Computed values

| crystal | symmetry | case | method | remark | result |
|---|---|---|---|---|---|
| fluorinated α-Al2O3(0001), θ(F) = 10.2 nm⁻² | - | ligand transfer F* + GeCl4 → Cl* + GeFCl3, which hands Cl to a top Al atom (originally bonded to 2 O and 2 F), 1.37 nm² supercell | r2SCAN+rVV10 | the starting site has a lower form | bond distance of the new Cl–Al bond in the final state 2.06 Å |
| amorphous InZnO_x (In/Zn = 2/1) | - | O atom (bonded to 4 In; 3.65 Å from the defect) at interstitial H (charge +1; as a hydroxyl; nearest metals Zn at 2.4 Å, In at 2.6 Å, Zn at 2.8 Å, In at 2.9 Å and In at 2.9 Å) | DFT-r2SCAN | such values missed their lab check; a learned potential made the glass | NQCC C_Q for ¹⁷O -2.94 MHz; asymmetry parameter η of the electric field gradient tensor 0.41 |
| OH-terminated m-HfO2(001) (7.6 bridging OH nm⁻²) | - | surface O atom (bonded to 2 Hf, and to Mo of the adsorbate; 0.3 Å below the adsorbate-free surface's top heavy atom) beside intact adsorbed MoO2Cl2, surface coverage 0.95 nm⁻² | r2SCAN on r2SCAN+rVV10 geometries | - | net Bader charge of the oxygen atom in the ground state -1.19 e; O Bader charge (core-hole state, incl. hole charge) -0.76 e |
| cubic Mo3Al | Pm-3n | vacancy-mediated migration of W, Mo-site substitutional–vacancy pair, vacancy also on the Mo site | RPBE on r2SCAN geometries | the same calculation in r2SCAN missed its lab check | activation energy of diffusion at a fixed vacancy concentration 3.26 eV |
| inverse spinel zinc orthostannate | P4122 | Sn-site W (W_Sn) | DD-RSH-CAM | - | photoluminescence linewidth at 300 K for recombination of a valence-band hole with the defect in charge state +1 0.73 eV |
| bare AlN(10-10) surface | - | ordered monolayer of the phosphonic acid C11H23O3P (R-PO(OH)2 → RPO3H* + H*, R = undec-10-enyl, H* on a surface anion), coverage 3.24 molecules nm⁻², 1 per surface cell | optB88-vdW on rev-vdW-DF2 geometries | this kind of calculation missed its lab check; such changes were mostly too negative; protons moved, so the layer isn't quite the equation's product | work function shift relative to the uncoated surface, from the vacuum potential step in the absence of band bending 0.94 eV |
| rhombohedral barium titanate | - | Ti-site Zn (Zn_Ti), dopant-favourable growth limit, (Δμ_Zn, Δμ_Ti) = (-2.18, -8.9) eV with respect to the elements | r2SCAN with HSE06 band edges | not checked against measurements | formation energy in the 0 charge state with the Fermi level at the valence band maximum 2.46 eV; formation energy in the -2 charge state with the Fermi level at the valence band maximum 3.86 eV; defect formation energy at mid-gap -0.10 eV |
| cubic cobalt disilicide | Fm-3m | H at a vacancy trap on the Si sublattice, H with 1 Si and 2 Co neighbors | r2SCAN+rVV10 on rescaled r2SCAN geometries | not checked against measurements | E_b of interstitial H to the vacancy (no ZPE, E_b > 0 for attraction) 0.93 eV; E_b(H–vacancy) for interstitial H (positive = bound, incl. r²SCAN ZPE) 0.97 eV |